tetragonal SrTiO3 (space group I4/mcm), Re on Ti's site, charge +2, spin 1/2, about C1 symmetry, nucleus: Re with 6 O at 1.84 to 1.96 Å, part of the defect and with the most spin; PBEsol on HSE06 geometries (remark: transition-metal guests' couplings missed their lab check; some of the distortion may be the host's own; the orbital term is left out, and may be large); anisotropic ¹⁸⁷Re hyperfine constant b (A∥ = a + 2b) -174 MHz